DFT results

Task: estimate the HSE06 hybrid DFT result for SrTa2O6 in P4_2/mnm.
Answer: theoretical Eg^dir 3.93 eV
Measurements on SrTa2O6 (orthorhombic, Pnma) find a band gap of 4.4 eV.

Task: estimate the r2SCAN meta-GGA result for NaMgZnBeScSe5 in P1.
Answer: formation energy from the elements -1.34 eV atom⁻¹

Q: What does r2SCAN meta-GGA give for Zr2Ta4InC4Sb in P3m1?
A: The net magnetization is 0.00 μB per atom.

Q: What does r2SCAN meta-GGA give for Ni3TeO6 in Ia-3?
A: The net magnetization is 0.00 μB per atom.

Task: estimate the r2SCAN meta-GGA result for Ba2Ir3O8 in C2/m.
Answer: theoretical Eg^dir 0.27 eV

Q: What does r2SCAN meta-GGA give for Y2HfS5 in C2/c?
A: The formation energy from the elements is -2.12 eV atom⁻¹.

Q: What does r2SCAN meta-GGA give for Pt2Hf7N6 in P63/mmc?
A: The incompressibility is 240 GPa.

Q: What does DFT (PBEsol) give for UCo2B2 in I4/mmm?
A: The theoretical band-gap energy is 0.00 eV.

Q: What does r2SCAN meta-GGA give for Be6BCl3F12 in R3m?
A: The G is 19 GPa and the Young's modulus of elasticity is 48 GPa.

Q: What does r2SCAN+rVV10 give for Ba5Hf4TaN10 in P4/n?
A: The γ (most stable face and termination) is 0.59 J m-2.

Task: estimate the r2SCAN meta-GGA result for the Na15AuMo8O32 (010) surface in C2/m.
Answer: E_surf 0.56 J m-2

Task: estimate the HSE06+D3 result for SbF3 in Ama2.
Answer: formation energy from the elements -2.36 eV atom⁻¹
As measured, SbF3 (Ama2) has a formation enthalpy of -217.2 kcal/mol (298 K).

Task: estimate the r2SCAN meta-GGA result for TiV2Tc2Co in P4_2/mmc.
Answer: net magnetization 0.19 μB per atom

Task: estimate the derived from the study of a defect (r2SCAN, against HSE06's band edges), and from the study of self-trapping (r2SCAN, with the carrier's self-interaction removed) result for CaY2O4 in Fd-3m.
Answer: energy cost of replacing a hole with a proton -1.27 eV

Q: What does r2SCANh give for Sr24MnNbW6N32 in Cm (no spin)?
A: The formation energy from the elements is -1.04 eV atom⁻¹.

Q: What does r2SCAN meta-GGA give for the MnFe3Si4 (3-1-21) surface in R3?
A: The E_surf is 2.01 J m-2.